| crystal | space group | theory | remark | result |
|---|---|---|---|---|
| PaOBr$_3$ | C2/m | CHGNet 0.3.0+D3(BJ) (machine-learned potential) | without LO-TO splitting | top optical phonon 470 cm-1 |
| NbAs$_2$O$_6$ | Pbca | SevenNet-l3i5 (machine-learned potential) | - | bulk modulus 69 GPa |